DFT results

Q: What does r²SCAN+U+rVV10 give for SrMn3Br8 (R-3m)?
A: The net moment μ_net of the free-standing layer is 15 μB per formula unit, the vertical distance between the top and bottom atoms of a layer is 3.12 Å, the relaxation strain of the exfoliated layer is -0.2 %, the interlayer distance in the bulk crystal is 6.25 Å and the shortest interatomic distance between layers is 3.82 Å.

Task: estimate the HSE06 result for the Zn_{P} defect in ZnMg2P2 (P3m1) (on the 1a site, fractional coordinates 0, 0, 0.61) (remark: further charges may be stable).
Answer: (-/2-) thermodynamic transition level above the valence band edge 1.38 eV, (-/2-) thermodynamic transition level below the conduction band edge 0.27 eV, (2-/3-) thermodynamic transition level above the valence band edge 1.58 eV and (2-/3-) thermodynamic transition level below the conduction band edge 0.07 eV

Task: estimate the r2SCAN result for a (001)-oriented surface of NiYBC (P4/nmm) (top layer YC, then B).
Answer: average surface stress (fxx + fyy)/2 (positive in tension) 3.4 N/m

Q: What does r²SCAN+rVV10 with HSE06 band edges give for O on Sb's site in HgGa4Sb4Te (R3m) (site 3a at 0 0 0.05, in the growth that favours it most) (remark: further charges may be stable)?
A: The ΔEf(q = +1) with the Fermi energy at the VBM is 2.52 eV and the ΔEf(q = -1) with the Fermi energy at the VBM is 2.64 eV.

Task: estimate the r²SCAN+U result for a random mixed crystal of Zn2.333Ni0.667V2O8 (Cmce).
Answer: enthalpy of formation -2.04 eV per atom

Q: What does r²SCAN with HSE06 band edges give for the Na_{Sr} defect in SrSeO3 (P21/m) (remark: further charges may be stable)?
A: The free-to-bound emission linewidth at 300 K (electron capture in charge state 0) is 0.74 eV.

Q: What does r²SCAN with HSE06 band edges give for the Ca_{i} defect in Ca2B6O11 (P21/c) (growth conditions most conducive to defect formation)?
A: The midgap formation energy is 2.80 eV.

Task: estimate the r2SCAN result for a (101)-oriented surface of MnRh2Sb (I4/mmm) (top layer half a layer of Mn, then Rh).
Answer: sphere-integrated magnetisation of the outermost manganese atoms 4.20 μ_B

Q: What does DD-RSH-CAM give for S on Se's site in Mg2Zn3SeS4 (I-4m2) (remark: further charges may be stable)?
A: The (2+/0) thermodynamic transition level above the valence band edge is 0.02 eV and the (2+/0) thermodynamic transition level below the conduction band edge is 4.23 eV.

Q: What does PBE0 give for N on O's site in wurtzite ZnO (P63mc)?
A: The (0/-) thermodynamic transition level above the valence band edge is 1.76 eV.
When ZnO (P63mc) is measured, the defect level above the valence band is 180 meV, or 0.18 eV (for N, acceptor, photoluminescence).

Task: estimate the r²SCAN+rVV10 result for the neutral V_{Ga} defect in GaIn2As3 (I-4m2) (Ga-rich conditions) (remark: ends as As on Ga's site beside a vacancy of As).
Answer: unrelaxed defect formation energy 3.85 eV

Q: What does HSE06 give for F on O's site in wurtzite BeO (P63mc) (remark: shallow levels aren't counted)?
A: The most positive stable net charge is 1 e.